- tungstenite (tungsten disulphide) (P63/mmc), C substitutional on W: HSE (remark: a charge may not be stable; a further charge may be stable) lowest stable defect charge state -2 e
- SiO2 (amorphous, 1.4 free OH/nm²), one impact of a neutral 25 eV Ne atom, incident along the normal, aimed at a point 0.1 Å from the highest Si atom, on a line that passes 1.28 Å from O at the top and 1.96 Å from H 0.1 Å above the top, slab at 0 K, depths below the host's highest atom, negative above it: r2SCAN molecular dynamics (remark: one trajectory, not a mean; a learned potential made the glass) nearest-neighbor distance of the projectile at t = 30.1 fs 2.01 Å, nearest-neighbor distance of the projectile at t = 37.6 fs 2.33 Å, nearest-neighbor distance of the projectile at t = 45.1 fs 2.82 Å
- wurtzite gallium(III) nitride, La substitutional on Ga, charge +1, 1 unpaired electron, no free-carrier scattering, 1e20 defects/cm³: HSE06 (partly with r2SCAN force constants) + T-matrix and Boltzmann transport (remark: the same calculation in r2SCAN missed its lab check on dopants that give free carriers; the defect's scattering is probably a little low; leaves out scattering by the defect's spin or reorientation; rough, as its electronic state depends on the k-points) lattice thermal conductivity perpendicular to the c axis at 300 K 74.9 W/mK, phonon thermal conductivity parallel to the c-axis at T = 300 K 72.7 W/mK
- amorphous Ga-Zn-O with Ga:Zn = 1:2, O atom (neighbours Ga at 1.81 Å (which has 4 O), Zn at 1.93 Å (4 O), Zn at 2.02 Å (5 O), Zn at 2.10 Å (5 O)), defect-free, quenched sample 3, 1 eV broadening, energy scale calibrated to ZnO's measured peak: r2SCAN with half a core hole (remark: not checked against measurements; a learned potential made the glass) peak absorption cross section at the oxygen K edge (1st peak out of 4) 0.86 Mb, O K-edge XAS peak cross-section (peak 2 of 4) 1.07 Mb, O K-edge XANES intensity at the top of peak 3 of 4 (as a cross section) 0.79 Mb, σ_abs at the 4th of 4 O K-edge maxima 0.97 Mb
- HfO2, tetragonal, S.G. P42/nmc, cation sites 3.12% Mg and 6.25% Ta, stress-free, one quasi-random Hf29Ta2MgO64 cell: HSE06 on r2SCAN+rVV10 geometries (remark: not checked against measurements) theoretical VBM–CBM gap (counting any defect levels) 5.59 eV
- a-In–Ga–Zn–O with cation ratio In:Ga:Zn = 4:1:1, nearest metal to an H on metal at interstitial H (charge -1): r2SCAN ΔSCF (remark: not checked against measurements; a learned potential made the glass; some sites aren't minima in HSE06; some sites include a lasting rearrangement of the glass; most sites probably have a lower form) intersite spread in the chemical shift of the In 3d photoelectron binding energy (1σ, restricted to the 15 sites where that atom is In) 0.18 eV
- corundum (aluminium oxide), Bi substitutional on Al, charge +1, spin 1/2, about C3 symmetry, nucleus: Al with 6 O at 1.84 to 2.01 Å, 2.93 Å from the atom with the most spin: DD-PBE0 on HSE06 geometries (remark: the isotropic part lacks core polarization) isotropic component of the aluminum-27 hyperfine interaction -3.27 MHz, axial part b of the aluminum-27 hyperfine interaction (A∥ = A_iso + 2b) 0.32 MHz
- single Hf adatom at an A step (with a square microfacet) of Os(0001): GGA-PBEsol adatom energy at the step bottom relative to the terrace -1.491 eV
- initially bare Ag(111), after adsorbing 13.9 Br per nm², removal of one surface atom as Ag(g), 0.86 nm² cell: r2SCAN+rVV10 (remark: not checked against measurements; a rebuilt layer, which a real surface needn't reach; an upper bound) minimum removal energy over the sites sampled, any ligands coming from the surface 3.04 eV
- O loss from HCHO* to give CH2* and O* on the N-terminated (10-11) facet of epsilon-TaN: rev-vdW-DF2 (remark: this method missed its lab check) activation energy (E_a) relative to the adsorbed reactant state 0.81 eV, transition-state level on the energy profile, with the gas-phase reactant as zero -2.39 eV
- rutile TiO2 with 1 Y for Ti and 1 Sb for Ti in 16 formula units, lowest arrangement found, stress-free, space group Cm, the ideal rutile cell's axes a ≤ b: DFT-LDA (remark: not checked against measurements; the rutile cell can't hold a distortion that may lower it; functionals disagree on how polar it is; undoped rutile TiO2 comes out much too soft; includes local shifts around the defects) average polar displacement of Ti along a 0.005 Å, site-averaged Ti polar displacement δ_b 0.005 Å, average c-axis polar displacement of titanium atoms 0.022 Å
- hexagonal La2O3 (P-3m1), Zn on La's site, charge 0, spin 1/2, about Cs symmetry, nucleus: O with 5 La at 2.70 to 2.80 Å and 3 O at 2.97 to 3.11 Å, with the most spin: PBEsol on HSE06 geometries (remark: a lower, rearranged state exists) isotropic hyperfine parameter a for ¹⁷O -19.4 MHz, electron–nuclear dipolar coupling constant T for ¹⁷O (A∥ = A_iso + 2T) -79.3 MHz, nuclear quadrupole coupling constant of ¹⁷O -9.37 MHz, net unpaired spin inside the atomic Voronoi polyhedron 0.570 electrons
- Ga2O3 (amorphous), Ga atom (neighbours O at 1.89 and 1.92 Å; H at 1.58 Å; nearest metal Ga at 3.03 Å; 1.2 Å from the defect) with the most spin in its sphere at an O vacancy with one H 2.1 Å away (charge 0; as H on metal; the missing O was bonded to 2 Ga; the metals nearest to the vacant site are Ga at 1.2 Å, Ga at 2.2 Å, Ga at 3.2 Å, Ga at 3.5 Å and Ga at 3.5 Å): HSE06 on r2SCAN geometries (remark: not checked against measurements; a learned potential made the glass; this method's Ga and In couplings were 30 to 70% too small in two measured radicals; the isotropic part lacks core polarization; this form is never the stable one in HSE06) isotropic hyperfine parameter for ⁶⁹Ga 1512 MHz, ⁶⁹Ga hyperfine tensor principal component with the smallest absolute value 1408 MHz, ⁶⁹Ga hyperfine coupling A_yy (intermediate-magnitude principal value) 1415 MHz, principal ⁶⁹Ga hyperfine coupling constant of largest magnitude 1713 MHz
- ordered Hf0.5Zr0.5O2 (Pc), Al-La pair (Al_Zr–La_Hf), polar orthorhombic phase, Hf and Zr in alternate (001) planes, charge -1, spin 1/2, about C1 symmetry, nucleus: Zr with 7 O at 2.02 to 2.36 Å, 3.66 Å from the atom with the most spin: HSE (remark: this charge is never the stable one; the isotropic part lacks core polarization) axial hyperfine parameter b of ⁹¹Zr (defined by A∥ = a + 2b) -1.52 MHz
- Si(111) surface with each topmost Si atom capped by one CH3, reacted C2H4 (turned into C3H7 (with CH3 from the slab, on Si)), coverage 0.87 per nm²: r2SCAN on r2SCAN+rVV10 geometries (remark: other products may be lower) vacuum level (VL) shift due to the adsorbate, referenced to the adsorbate-free surface -0.03 eV
- Se on Si's site near the interface of pseudomorphic Si0.75Ge0.25 on Si(001), 2.1 Å into the Si0.75Ge0.25 from interface 1, at a site bonded to 4 Si: HSE (remark: one site in one model; this method missed its lab check) +1/0 trap level above the silicon valence band edge 0.91 eV, E_CBM(Si) − ε(+1/0) 0.22 eV
- reaction Al(C2H5)3Cl* + TiCpCl2* → Ti(C2H5)CpCl2* + Al(C2H5)2Cl* on Al-terminated Al3Ti(110): harmonic transition-state theory on optB88-vdW//rev-vdW-DF2 (remark: the same calculation in rev-vdW-DF2 missed its lab check on barriers; only an estimate, as no saddle converged) log10(k_f/s⁻¹) at 200 °C, per site at unit coverages -5.1, log10(k_f/s⁻¹) at 300 °C, per site at unit coverages -2.1, log10(k_f/s⁻¹) at 400 °C, per site at unit coverages 0.0
- LaF3(0001), ligand transfer F* + B(NMe2)3 → NMe2* + BF(NMe2)2, which hands NMe2 to a top La atom (originally bonded to 9 F), 1.33 nm² cell: RPBE//r2SCAN+rVV10 (remark: not checked against measurements) adsorption energy of the reactant in the initial state, negative when bound 0.61 eV
- MoOCl4 on the Si-terminated tetragonal MoSi2(112) surface at an initial I coverage of 5.6 atoms/nm², 1.24 nm² cell: optB88-vdW//rev-vdW-DF2 (remark: the same calculation in rev-vdW-DF2 missed its lab check on clean surfaces; the surface itself rearranges; the layer rearranges into a higher form than its reference, and a lower one may exist; it may split as it lands; the search may have missed a lower arrangement of the layer; it binds differently on the clean surface) ΔE_ads relative to the clean surface (positive = weaker adsorption) 1.45 eV
- first transition state of Zn-Te bond breaking in the aqueous etching of ZnTe by HF (modeled with the Zn(OH)(H2O)2-TeH cluster), 3 further explicit waters, etchant at 1 mol/L, a path on which the metal first binds the new group; at this point: Zn-F forms: B3LYP-D4/C-PCM interatomic distance r(Zn-Te) for the bond to the departing group 2.660 Å, imaginary frequency magnitude 102 cm^-1, bond-forming Zn–F distance 2.372 Å, entering group–reaction centre–leaving group angle 168 deg
- pristine (0001) facet of Ru, ordered monolayer of the phosphonic acid C6H6F9O3P (R-PO(OH)2 → RPO3H* + ½ H2, R = 1H,1H,2H,2H-perfluorohexyl), 2.27 molecules per nm², 1 per cell: rev-vdW-DF2 (remark: this kind of calculation missed its lab check) monolayer height, measured from the uncoated surface's highest atom to the molecules' highest atom with H omitted 8.8 Å
- 4H-SiC (P63mc), Sc on Si's site next to a vacancy of Si, on the hexagonal site of Si and the quasi-cubic site of Si, net spin 3 μB at charge -2 and 2 μB at charge -3: r2SCAN + one-dimensional multiphonon theory with HSE06 coupling (remark: the same atoms are lower as another defect; the spin is unsure; the pair isn't bound at some charges; other routes probably dominate; such values missed their lab check badly, and real capture can be far faster) σ_n(T = 300 K) for direct multiphonon capture of an electron at a defect of charge -2 4.2e-21 cm²
- aqueous-phase silicon–germanium bond oxidation of Si(OH)3-GeH3 (a model cluster for SiGe) with H2O2 as the oxidant and F⁻ present, 3 further explicit waters, etchant at 1 mol/L, its parts already together, an alternative to the lowest path found, multistep oxidation: ωB97M-V/SMD//B3LYP-D4 (remark: this method missed its lab check; ωB97M-V's barriers for Ge and SiGe are far above those from measured etch rates) maximum Gibbs energy rise from the reactants or any minimum to a later transition state at 25 °C 66.9 kJ/mol
- clean (-111) face of HfO2 in the monoclinic phase, C atom (bonded to O, and to Hf of the surface) of intact adsorbed CO, coverage 0.76 per nm²: PBEsol ΔSCF on r2SCAN+rVV10 geometries (remark: not checked against measurements; less sure, as electrons probably drifted into a level that the hole pulls down) C 1s BE shift (reference: C attached to O in CO vapor) -2.65 eV